Calculated properties

Within r2SCAN+rVV10, the reaction [C2H3O2]* + AlMe3 → Me* + [C2H3O2]AlMe2* (AlMe3 = trimethylaluminium) at a full inhibitor layer of acetic acid (bound by AcOH → C2H3O2* + ½ H2; 7.6 per nm²) on clean Ru(0001) surface (A = 1.57 nm² per cell) (remark: not checked against measurements) is found to have an ETS relative to the separated reactants of 0.72 eV and an activation barrier from the adsorbed state of 1.55 eV.

The reaction [C2F3O2]* + MoO2Cl2 → Cl* + [C2F3O2]MoO2Cl at a full inhibitor layer of CF3COOH (bound by CF3COOH + OH* → C2O2F3* + H2O; 3.4 per nm²), less one molecule per cell, on non-crystalline SiO₂ with 4.1 surface OH groups per square nanometer (A = 1.45 nm² per cell) was studied in r2SCAN+rVV10 (remark: not checked against measurements; an unconfirmed saddle; one patch of a glass that a learned potential made; the slab has a lower form), where its ETS relative to the separated reactants equals 0.80 eV and its activation barrier from the adsorbed state equals 1.54 eV.